{"compound": "Li-Zr-Pt-Ga compound LiZrPtGa", "space_group": "F-43m, #216", "system": "neutral gallium-on-zirconium antisite (Ga_Zr), 32-atom supercell, referenced to the pure elements", "method": "HSE06", "remark": "doubtful: it includes the strain energy of another functional's geometry", "formation energy [eV]": 2.22}
{"compound": "zirconium oxide (Zr2O)", "space_group": "P-3m1, #164", "method": "LDA", "remark": "doubtful: it includes the strain energy of another functional's geometry", "formation energy [eV/atom]": -2.04}
{"compound": "strontium bismuth phosphide (Sr4BiP2)", "space_group": "I-42d, #122", "method": "HSE06", "density of states within about 0.4 eV of the Fermi level [states/eV per atom]": 0.635}
{"compound": "ZnCd3S3Se(010) surface", "space_group": "Cm, #8", "system": "4.1 Å thick layer", "method": "r2SCAN+D3(BJ)", "electron affinity [eV]": 3.52}